Simulation summary

formula & system & theory & remark & bond strength (BDE, 0 K) [eV] \\
\hline
gas-phase dissociation InMe3(SMe2) → InMe2(SMe2) + CH3 & - & PBE0-D3(BJ)//ωB97X-D3(BJ) & not checked against measurements & 2.70 \\
the gas-phase dissociation SiF3(OtBu) → SiF2(OtBu) + F & - & B2GP-PLYP-D3(BJ)//ωB97X-D3(BJ) & not checked against measurements & 6.99 \\
gas-phase dissociation Ir(allyl)(CO) → Ir(CO) + allyl & - & PBE0-D3(BJ)//ωB97X-D3(BJ) & not checked against measurements & 2.95 \\
the gas-phase dissociation Mn2(CO)10 → Mn(CO)5 + Mn(CO)5 & - & ωB97M-V//ωB97X-D3(BJ) & not checked against measurements & 1.62 \\
gas-phase dissociation SiH(NEt2)2 → Si(NEt2)2 + H & - & PBE0-D3(BJ)//ωB97X-D3(BJ) & not checked against measurements & 1.97 \\
gas-phase dissociation TiCpH3 → TiCpH2 + H & - & B2GP-PLYP-D3(BJ)//ωB97X-D3(BJ) & not checked against measurements & 2.40 \\
the gas-phase dissociation Rh(NH2)(chd) → Rh(NH2) + chd & chd: 1,3-cyclohexadiene & ωB97M-V//ωB97X-D3(BJ) & not checked against measurements & 2.66 \\
cleavage of the SiHCl$_2$–F bond in gas-phase SiHFCl$_2$ & - & CCSD(T)//ωB97X-D3(BJ) & not checked against measurements & 6.70 \\